First-principles data

Q: What does MACE-MPA-0 (machine-learned potential) give for a (010)-oriented surface of orthorhombic dimagnesium silicate (Mg$_2$SiO$_4$) [Pbam] (thickness t = 13.2 Å)?
A: The γ$_{surf}$ is 1.4 J/m2.

Q: What does PBE give for chlorine substituting for bromine in tetragonal caesium silver indium bromide (Cs$_2$AgInBr$_6$) [I4/mmm] (substituted fraction x = 1/18)?
A: The cell length a is 7.915 angstrom, the c lattice constant is 11.17 angstrom, the ⟨d⟩ from the doped site to its 2 NNs is 2.740 angstrom and the change in average atomic volume is -0.663 %.

Q: What does PBE give for a 2D form of silicon monophosphide (SiP)?
A: The electron affinity χ is 3.9 eV.

Q: What does PBE+D3(BJ) give for chromium substituting for molybdenum (site 3 of 4) in monoclinic Mo$_4$S$_7$Se [Pm] (substituted fraction x = 1/8) (remark: doubtful)?
A: The substitution energy E$_{sub}$ is 0.8 eV.

Q: What does EAM (force field) give for Mg3Cu2Ag3 [C222] (remark: doubtful: it relaxed to a cell whose proportions differ from the given one's by over 8%)?
A: The mean atomic volume is 18 Å³/atom.

Task: estimate the PET-OMAD-S (machine-learned potential) result for rhombohedral N$_2$TiZr(10-10) [R-3m] (thickness t = 5.4 Å).
Answer: γ$_{surf}$ 2.9 J/m2

Q: What does r²SCAN+rVV10 give for Bi substituting for Se (site 1 of 3) in W3MoS5Se3 [Cm] (1 in 6) (remark: doubtful: the moment doesn't fit the electron count, so bands are partly filled on this k-mesh)?
A: The total magnetization of the cell is 0.875 μ_B and the highest spin magnetic moment among all atomic sites is 0.147 μ_B.

Task: estimate the LDA result for ZnCd2Sn3O6 [Cm].
Answer: m$_e$* 0.19 m₀